We ran HSE06 on r2SCAN geometries on an O atom (bonded to 1 In and 2 Ga at 1.83 to 2.30 Å) in amorphous InGaZnO4 of low density (5.53 g/cm³) (defect-free, quenched sample 6) (remark: such values missed their lab check; a learned potential made the glass) and found that its quadrupole coupling C_Q of ¹⁷O is -4.74 MHz.